First-principles data

## sphalerite-type ZnO with Y occupying 4.17% of the cation sublattice and compensating vacancies occupying 2.08% of it, zero external stress, random alloy modelled by one Zn45Y2O48 SQS
DFT-PBEsol results
remark: not checked against measurements
relative energy (wurtzite phase = 0): 18.6 meV per formula unit

## rock salt AlN with Ga on 4.17% of the cation sites and Gd on 4.17% of the cation sites, stress-free, one quasi-random Al44Ga2Gd2N48 cell
HSE06 on r2SCAN+rVV10 geometries results
remark: the same calculation in r2SCAN+rVV10 missed its lab check
relative energy (wurtzite phase = 0): 375.6 meV per formula unit

## ZnO:Li,B (8.33 and 8.33 cat%, respectively), layered hexagonal structure with the layers fixed flat, zero external stress, random alloy modelled by one Zn40Li4B4O48 SQS
r2SCAN+rVV10 results
remark: not checked against measurements
relative energy (wurtzite phase = 0): 157.7 meV per formula unit

## rock salt ZnS with Ca on 25% of the cation sites, stress-free, one quasi-random Zn36Ca12S48 cell
r2SCAN+rVV10 results
remark: this method missed its lab check
relative energy (wurtzite phase = 0): 230.5 meV per formula unit